First-principles data

Pb2Ac2O7 (P21) by r2SCAN+rVV10 -> mass per unit volume 9.42 g/cm3, energy above the convex hull of competing phases 55 meV per atom, crystal binding energy relative to isolated atoms 5.39 eV/atom
Zr4Zn5Al9 (Cmmm) by r²SCAN -> mass per unit volume 5.18 g/cm3, crystal binding energy relative to isolated atoms 3.88 eV/atom, density of states at the Fermi level 0.276 per eV per atom
HfNb8WC8H2 (Cm) by r²SCAN -> mass per unit volume 9.00 g/cm3, energy above the convex hull of competing phases 63 meV per atom, crystal binding energy relative to isolated atoms 7.16 eV/atom, density of states at the Fermi level 0.31 per eV per atom
Cs10Mg7Zn3As10 (Pmm2) by r2SCAN+rVV10 -> mass per unit volume 4.13 g/cm3, energy above the convex hull of competing phases 123 meV per atom, crystal binding energy relative to isolated atoms 2.52 eV/atom
orthorhombic calcium zirconate (Pnma) by r²SCAN -> mass per unit volume 4.62 g/cm3, energy above the convex hull of competing phases -20 meV per atom, crystal binding energy relative to isolated atoms 6.85 eV/atom [observed: density 4.621 g/cm³ (perovskite type, X-ray cell volume)]
La2BiSe (R-3m) by r2SCAN+rVV10 -> mass per unit volume 7.32 g/cm3, crystal binding energy relative to isolated atoms 5.19 eV/atom, density of states at the Fermi level 0.481 per eV per atom
La6Sn6V5S22 (P-1) by r2SCAN+D4 -> mass per unit volume 4.85 g/cm3, density of states at the Fermi level 0.13 per eV per atom
FeGaAl (I4mm) by r²SCAN -> mass per unit volume 6.53 g/cm3, energy above the convex hull of competing phases 68 meV per atom, crystal binding energy relative to isolated atoms 3.82 eV/atom, density of states at the Fermi level 0.03 per eV per atom
CaPoO3 (Pna21) by r²SCAN -> mass per unit volume 6.50 g/cm3, energy above the convex hull of competing phases 9 meV per atom, crystal binding energy relative to isolated atoms 4.57 eV/atom
In17Al15O48 (P-1) by r²SCAN -> mass per unit volume 6.51 g/cm3, crystal binding energy relative to isolated atoms 5.36 eV/atom
ScCoSn (F-43m) by r²SCAN -> mass per unit volume 6.14 g/cm3, crystal binding energy relative to isolated atoms 4.35 eV/atom
Na5AuO3 (Ibam) by r²SCAN -> mass per unit volume 4.54 g/cm3, energy above the convex hull of competing phases 4 meV per atom, crystal binding energy relative to isolated atoms 3.17 eV/atom
Ta3RhGe2C (Fd-3m) by GGA-PBEsol -> mass per unit volume 13.54 g/cm3, energy above the convex hull of competing phases -11 meV per atom, density of states at the Fermi level 0.43 per eV per atom
Ta8Pt2C7 (P-3m1) by r²SCAN -> mass per unit volume 15.43 g/cm3, energy above the convex hull of competing phases 57 meV per atom, crystal binding energy relative to isolated atoms 8.20 eV/atom, density of states at the Fermi level 0.39 per eV per atom
YWN3 (Pna21) by r²SCAN -> mass per unit volume 8.68 g/cm3, energy above the convex hull of competing phases 30 meV per atom, crystal binding energy relative to isolated atoms 6.48 eV/atom
K4HgMo3O12 (C2/c) by r²SCAN -> mass per unit volume 3.86 g/cm3, energy above the convex hull of competing phases 21 meV per atom, crystal binding energy relative to isolated atoms 4.80 eV/atom
MgBeSi2N4 (Pc) by r²SCAN -> mass per unit volume 3.19 g/cm3, energy above the convex hull of competing phases 41 meV per atom, crystal binding energy relative to isolated atoms 5.59 eV/atom
Cu3Sc2AlO6 (C2/m) by r²SCAN -> mass per unit volume 4.76 g/cm3, energy above the convex hull of competing phases 40 meV per atom, crystal binding energy relative to isolated atoms 5.82 eV/atom
Cu12Si (Im-3) by r²SCAN -> mass per unit volume 8.56 g/cm3, energy above the convex hull of competing phases 78 meV per atom, crystal binding energy relative to isolated atoms 3.90 eV/atom, density of states at the Fermi level 0.30 per eV per atom
CuBe2ScO4 (P-3m1) by r²SCAN -> mass per unit volume 4.13 g/cm3, crystal binding energy relative to isolated atoms 5.99 eV/atom
EuSn22WO48 (Cmm2) by r²SCAN -> mass per unit volume 6.98 g/cm3, energy above the convex hull of competing phases 33 meV per atom, crystal binding energy relative to isolated atoms 4.95 eV/atom, density of states at the Fermi level 0.08 per eV per atom
Cr2B9P13 (P3m1) by r²SCAN -> mass per unit volume 3.39 g/cm3, energy above the convex hull of competing phases 45 meV per atom, crystal binding energy relative to isolated atoms 4.87 eV/atom
TiSi39C40 (Cm) by r²SCAN -> mass per unit volume 3.24 g/cm3, energy above the convex hull of competing phases 29 meV per atom, crystal binding energy relative to isolated atoms 6.43 eV/atom
MgZn2BeTe4 (I-42m) by r2SCAN+rVV10 -> mass per unit volume 5.04 g/cm3, energy above the convex hull of competing phases 20 meV per atom, crystal binding energy relative to isolated atoms 3.01 eV/atom